Calculated properties

With r2SCAN+SOC, we obtain for a neutral Al vacancy (6-fold site) in In6Al7 (R-3m) (26-atom cell) a DOS near E_F (about ±0.4 eV) of 0.391 states/eV per atom.
With DFT-HSE06, we obtain for the tetragonal Au2BaGaSi (100) surface (P4/nmm, #129) (4.5 Å thick) (remark: doubtful) a workfunction of 2.85 eV.
With HSE12s, we obtain for the tetragonal Ge3Ti4W (101) surface (I4/mcm, #140) (9.0 Å thick) a workfunction of 3.96 eV.
Calculations on the orthorhombic Al2Mn (010) surface (Fddd, #70) (5.9 Å thick) with DFT-r2SCAN (remark: doubtful) yield a workfunction of 4.68 eV.
Calculations on the cubic B12Zr (001) surface (Fm-3m, #225) (3.7 Å thick) with DFT-r2SCAN yield a mean nearest-neighbour (NN) spacing of 1.742 Å, a geometric slab thickness excluding atomic radii of 2.465 Å and a minimum nearest-neighbour distance of 1.647 Å.
Calculations on monoclinic Li3O4Ta (C2/m, #12) with DFT-r2SCAN yield a lattice parameter along the a axis of 9.821 Å, a lattice parameter b of 3.041 Å and a c lattice constant of 5.113 Å.
With DFT-r2SCAN, we obtain for the tetragonal NbSiY (100) surface (P4/nmm, #129) (5.9 Å thick) a surface formation energy of 1.92 J/m².
Calculations on the orthorhombic SrZn3 (100) surface (Pmmn, #59) (6.4 Å thick) with r2SCAN+SOC yield a DOS near E_F (about ±0.2 eV) of 0.506 states/eV per atom.
With DFT-PBEsol, we obtain for substitutional Hf on the Ta site in cubic Co2Ta (Fd-3m, #227) (on 1 of 8 sublattice sites) a DOS near E_F (about ±0.4 eV) of 1.365 states/eV per atom, a spin polarization P close to the Fermi level of -12.87 % and a maximum local spin moment of 0.369 μB.
Calculations on a neutral Tl vacancy defect in monoclinic InK2O4Tl (P2/m, #10) (32-atom host supercell) with DFT-PBEsol yield a net spin magnetisation per cell of 3 μB and a maximum local spin moment of 0.326 μB.
With PET-OMAD-S (machine-learned potential), we obtain for tetragonal C4MoTa4 (I4/m, #87) a shear modulus (VRH average) of 149.0 GPa, a modulus of elasticity (Hill average) of 378.4 GPa, a c11 of 485.6 GPa, a c12 of 201.7 GPa, a c13 of 113.8 GPa and a c33 of 638.7 GPa.
With DFT-HSE06, we obtain for the (010) surface of Hf2O (Pnnm) (8.5 Å film) (remark: doubtful: it includes the strain energy of another functional's geometry) a surface formation energy of 2.82 J/m².
Calculations on cubic BiLi3O4 (I-43m, #217) with SCAN yield a CBM effective mass of 0.48 m₀.
Calculations on a neutral W-on-Ir antisite defect (next to 12 Ir) in cubic Ir7W (Fm-3m, #225) (32-site supercell, μ_W at the W-rich limit) with OFR2 (remark: doubtful) yield a formation energy E_f of -1.20 eV.
Calculations on a neutral Cd vacancy defect in monoclinic CdPbSn2Te4 (P2/m, #10) (pure-element reservoirs, 32-atom supercell) with DFT-HSE06 (remark: doubtful: it includes the strain energy of another functional's geometry) yield a formation energy E_f of 1.22 eV.
With DFT-HSE06, we obtain for a neutral Nb interstitial in YNbO4 (P2/c) (24-atom cell, from the pure elements) a formation energy E_f of 3.17 eV.
Calculations on a neutral Au vacancy defect (14-fold site) in rhombohedral Au3InSc4 (R-3m, #166) (32-atom host supercell) with DFT-r2SCAN yield a DOS near E_F (about ±0.4 eV) of 0.743 states/eV per atom.
Calculations on triclinic SSe9Sn3Ti2 (P1, #1) with rVV10 yield a DOS near E_F (about ±0.4 eV) of 0.401 states/eV per atom.
With DFT-r2SCAN, we obtain for the rhombohedral Br2CsI (10-10) surface (R-3m, #166) (14.8 Å thick) an electron affinity χ of 3.97 eV.
Calculations on orthorhombic CoMn (Pmma, #51) with DFT-PBEsol yield a lattice parameter along the a axis of 3.882 Å, a lattice parameter b of 2.413 Å, a c lattice constant of 4.269 Å, a crystal density of 9.460 g/cm3, a mean nearest-neighbour (NN) spacing of 2.391 Å and a minimum nearest-neighbour distance of 2.389 Å.
With DFT-HSE06, we obtain for the tetragonal Ge2HfNi2 (100) surface (I4/mmm, #139) (3.8 Å thick) a calculated band gap E_g of 0.00 eV.
With DFT-HSE06, we obtain for Tl2HSI (P4mm) a calculated largest gap near E_F of 2.013 eV and a calculated HOMO-LUMO energy gap ΔE_HL of 2.013 eV.
With EAM (force field), we obtain for tetragonal Ag7Al (I4/mmm, #139) a lowest optical phonon frequency at Γ (imaginary shown as negative) of 76.19 cm⁻¹.
With DFT-HSE06, we obtain for substitutional Sb on the Nb site (8-fold site) in gamma-Nb5Si3 (on 1 of 20 sublattice sites) a DOS near E_F (about ±0.4 eV) of 0.515 states/eV per atom.
Calculations on monoclinic As2La3SSc3 (Cm, #8) with DFT-r2SCAN yield a volume of 25.9 Å³/atom.
With DFT-HSE06, we obtain for the monoclinic BiCdClS2 (110) surface (C2/m, #12) (11.3 Å thick) a calculated band gap E_g of 2.97 eV.
Calculations on orthorhombic Co2SnZr2 (Cmmm, #65) with PET-OMat-S (machine-learned potential) yield a shear modulus (VRH average) of 44.53 GPa, a modulus of elasticity (Hill average) of 118.2 GPa, a Poisson's ratio (Voigt–Reuss–Hill average) of 0.328, a polycrystalline longitudinal sound velocity of 4.694 km/s, a speed of sound (shear waves, polycrystal) of 2.376 km/s and an elastic Debye temperature θ_D of 304.6 K.
Calculations on orthorhombic Cl5CsKNi (Imm2, #44) with r2SCAN+rVV10 yield a volume of 29.2 Å³/atom.
With HSE06+D3, we obtain for a sheet of In3Ga3SSe5 (Cm) (1 layer) a cleavage energy of 0.18 J/m².
Calculations on a neutral Cu-on-Al antisite defect in hexagonal AlCu3La2 (P63/mmc, #194) (36-atom host supercell) with BEEF-vdW yield a DOS near E_F (about ±0.4 eV) of 0.572 states/eV per atom.
With DFT-r2SCAN, we obtain for substitutional B on the C site in cubic CCo3Ga (Pm-3m, #221) (on 1 of 7 sublattice sites) a lattice parameter along the a axis of 3.701 Å, an average distance from the dopant site to its 6 nearest neighbors of 1.886 Å and a volumetric strain based on volume per atom of 0.452 %.
With DFT-PBEsol, we obtain for tetragonal Bi4CdK4Sr3 (I-42m, #121) a shear modulus (VRH average) of 7.24 GPa, a modulus of elasticity (Hill average) of 18.72 GPa, an ω_max(Γ) of the simulation cell of 149.3 cm⁻¹, a ΔE_mix vs. P4/nmm KSrBi and P4/nmm KCdBi of -4.159 meV atom⁻¹, a Poisson's ratio (Voigt–Reuss–Hill average) of 0.292 and a polycrystalline longitudinal sound velocity of 2.326 km/s.